Simulation summary

formula	case	theory	remark	Et − Ev (+2/0), 4H-SiC [eV]
Si vacancy with added H near the interface of nitrided SiO2 on 4H-SiC(11-20)	depth 2.2 Å in 4H-SiC, interface 1	TASK	one site in one model; the passivant doesn't stay bonded at the defect; the defect moves or rebonds away from this site; includes a wider rearrangement of the stack; its depth differs with its charge; a broken-symmetry spin state; the same calculation in HSE06 missed its lab check	0.29